Simulation summary

non-crystalline InGaZnO4, Ga atom (neighbours O at 1.83, 1.83 and 1.85 Å; nearest metal Zn at 3.03 Å; 1.85 Å from the defect) with the most spin in its sphere at an O vacancy (charge +1; the missing O was bonded to 1 In, 1 Ga and 1 Zn; nearest metals Ga at 1.9 Å, Zn at 2.3 Å, In at 2.5 Å, Zn at 3.2 Å and In at 3.4 Å) / HSE06 on r2SCAN geometries (remark: a learned potential made the glass; it may ionize in a larger cell; this form is never the stable one in HSE06) / Ns↑ − Ns↓ in the atom's PAW sphere: 0.100 electrons / l = 1 projected spin population in the atom's PAW augmentation sphere: 0.098 electrons / local d spin magnetization in the PAW sphere: 0.008 electrons